Calculated properties

| compound | symmetry | system | method | remark | result |
|---|---|---|---|---|---|
| YRh6Si4 | P-6m2 | neutral Si vacancy (9-fold site), 33-atom cell, from the pure elements | r²SCAN | - | E_form 4.46 eV |
| MgSnS2 | Pmmm | neutral S vacancy (next to 6 Mg), 24-atom cell, from the pure elements | r²SCAN | - | E_form 4.21 eV |
| YCu2Zn | Pnma | (100) surface, 6.8 Å film | r2SCAN+SOC | - | electronic density of states near the Fermi level (within about 0.2 eV) 0.501 states/eV per atom |
| GeAsSe | C2/m | - | EV93 | - | computed band gap E_g 0.82 eV |
| Cd₃S₂Te₂Zn | Pmm2 | neutral vacancy on the S sublattice (V_S) (next to 4 Cd), 32-atom cell | LDA | - | computed max. energy gap near E_F 0.921 eV; computed HOMO-LUMO gap 0.921 eV |
| FeNi₅ | Amm2 | Pt dopant on a Fe site (Pt_Fe), 1 in 6 | r²SCAN | - | substitution energy 0.04 eV |
| AsGa₂N | Pmc2₁ | neutral vacancy on the Ga sublattice (V_Ga) (site 1 of 2), 32-atom cell, from the pure elements | HSE06 | doubtful: it includes the strain energy of another functional's geometry | E_form 2.88 eV |
| AlCaCu₂S₄ | I4̄2m | neutral S antisite on the Al site (S_Al), 32-atom cell, from the pure elements | vdW-DF3-opt2 | doubtful: it includes the strain energy of another functional's geometry | E_form 4.31 eV |
| MgO₇SSn₂Zn₃ | P1 | far pair | PBEsol+D3(BJ) | doubtful: it includes the strain energy of another functional's geometry | pairwise interaction energy ΔE_int (positive = repulsive) -0.376 eV |
| BiIn₂Ni₄Sn₅ | P4̄2m | - | BEEF-vdW | doubtful: it includes the strain energy of another functional's geometry | excess enthalpy over a mechanical mixture of P42/mcm Ni₂InSn₃ and P42/mcm Ni₂InBi₃ 14.97 meV atom⁻¹ |
| CsCuF3 | P4/mbm | (101) surface, 11.7 Å film | r²SCAN | - | E_vac − E_VBM 6.09 eV |
| rhombohedral LaNiO₃ | - | Ru dopant on a Ni site (Ru_Ni), 12.5% Ru | PBEsol+DMFT | - | maximum dynamically screened moment of a d shell in the paramagnetic state 2.465 μB; largest equal-time local magnetic moment of any d shell 2.754 μB |
| Bi₃Br₂NaO₄ | Amm2 | (110) slab, 3.9 Å film | HSE06 | - | computed smallest direct gap 3.741 eV |
| O₁₂Te₃W | R3̄ | - | r²SCAN | - | mean atomic volume 11.8 A^3/atom |
| AsGa₅N₄ | R3m | neutral vacancy on the Ga sublattice (V_Ga) (site 5 of 5), 30-atom cell, from the pure elements | SOGGA | doubtful: it includes the strain energy of another functional's geometry | E_form 3.58 eV |
| TaNbSi3C5 | P3m1 | neutral Li interstitial, 40-atom cell | r²SCAN | - | electronic density of states near the Fermi level (within about 0.4 eV) 0.289 states/eV per atom |
| AuSi₂Y₂ | P4/mbm | (100) slab, 10.2 Å film | LDA | - | WF 3.01 eV |
| WO3 | P63/mcm | Cl substituting for O (next to 1 W), 1 in 18 | AM05 | doubtful: it includes the strain energy of another functional's geometry | substitution energy 1.66 eV |
| Ge₃Si₃Ti₁₀ | Amm2 | As dopant on a Si site (As_Si) (site 2 of 2), 1 in 6 | r2SCAN+SOC | - | electronic density of states near the Fermi level (within about 0.4 eV) 0.673 states/eV per atom |
| As₄Co₂Pd₂Ti₃ | Pm | Ir dopant on a Pd site (Ir_Pd) (10-fold site), 1 in 6 | PBEsol | - | substitution energy 0.58 eV |
| InGa4Al | C2/m | - | r²SCAN | doubtful: it includes the strain energy of another functional's geometry | formation energy 0.12 eV/atom |
| TiAl2 | P63/mmc | neutral Al vacancy (site 2 of 2), 36-atom cell, Ti-rich | r²SCAN | - | E_form 0.63 eV |
| PbPdTi | F4̄3m | - | DD-r2SCANH | - | computed max. energy gap near E_F 0.574 eV; computed HOMO-LUMO gap 0.574 eV |
| P₂Rh₂Sr | P3₂21 | Fe dopant on a Rh site (Fe_Rh) (site 2 of 2), 1 in 12 | LDA | doubtful: it includes the strain energy of another functional's geometry | substitution energy 0.52 eV |
| Ni₃Pt₅ | P4/mmm | Cu dopant on a Ni site (Cu_Ni) (site 2 of 2), 16.7% Cu | PBEsol | - | lattice constant a 2.714 Å; c 14.60 Å; avg. dopant–NN distance (12 neighbors) 2.647 Å; change in cell volume per atom 0.350 % |
| Ga₈P₅Sb₃ | R3 | neutral native P interstitial (Pᵢ), 32-atom cell | r²SCAN | - | largest atomic shift in the host crystal 1.194 Å |
| ZrSnS2Se2 | P-3m1 | Hf substituting for Sn, 1 in 4 | PET-OMat-S+D3(BJ) (machine-learned potential) | - | substitution energy -2.97 eV |
| Al₂AsBP₂ | P3m1 | - | PET-MAD-S 1.6 (machine-learned potential) | - | min. optical phonon freq. at Γ (imag. as negative) 101.6 cm-1 |
| GaI₄K₂Na | P2/m | neutral Na antisite on the K site (Na_K) (site 1 of 2), 32-atom cell, from the pure elements | r²SCAN | - | E_form 0.48 eV |
| Ag₃Pt | R3̄m | - | MACE-MPA-0 (machine-learned potential) | - | c44 25.68 GPa; Voigt-Reuss-Hill Poisson ratio ν_VRH 0.354; polycrystalline longitudinal elastic wave velocity v_l 3.645 km/s; transverse sound velocity v_t of the polycrystalline aggregate 1.733 km/s; Θ_D (elastic) 225.3 K |
| As₂Bi₃Ca₃PSSe₂ | P1 | - | PBEsol | - | mean atomic volume 25.6 A^3/atom |
| Sb2SeTe2 | P21/m | - | HSE06+D3 | - | lattice constant a 7.285 Å; cell length b 4.180 Å; c 10.45 Å; ρ 6.207 g/cm³; average nearest-neighbor distance ⟨d_NN⟩ 2.825 Å; angle between the a and c axes of the conventional cell 103.7 degrees |